First-principles data

Within DFT-PBEsol, Al2BeSiP4 [I-42m, No. 121] is found to have an enthalpy of formation of -0.45 eV/atom.
Within DFT (LDA), K3In2I5 [I4/mmm] (remark: doubtful: it includes the strain energy of another functional's geometry) is found to have an enthalpy of formation of -1.29 eV/atom.